compound  case  method  remark  result
otherwise H-covered Si(110)  reaction GeH3SiH3(g) → GeH2SiH3* + H* (dissociative adsorption) at two bonded surface atoms (bare Si and bare Si), 1.25 nm² cell  transition-state theory on rev-vdW-DF2//r²SCAN+rVV10  r2SCAN+rVV10 missed its lab check on barriers  log10 of the rate constant (s⁻¹) for reaction from the adsorbed state at 800 °C 10.7; log10 of the rate constant (s⁻¹) for reaction from the adsorbed state at 1000 °C 11.0
α-quartz SiO2(10-10) with 7.6 vicinal silanols per nm²  etch step (*O)3Si(OH) + HF(g) + HF(g) → (*O)3SiF + HF(g) + H2O(g) (HF replacing OH, with a second HF as the proton's relay), 1.31 nm² cell  transition-state theory on RPBE//r²SCAN+rVV10  r2SCAN+rVV10 missed its lab check on barriers; the products lie above the transition state  log10 of the rate constant in s⁻¹ for reaction from the adsorbed state at 25 °C -12.9; log10 of the rate constant in s⁻¹ for reaction from the adsorbed state at 250 °C -2.2; log10 of the rate constant in s⁻¹ for reaction from the adsorbed state at 600 °C 3.4